According to DFT-r2SCAN, Pd2ZrSn in P63/mmc, #194 has a states at the Fermi level of 0.68 per eV per atom.
According to DFT-r2SCAN, Mg4VRh5 in P4/mmm, #123 has a states at the Fermi level of 0.52 per eV per atom.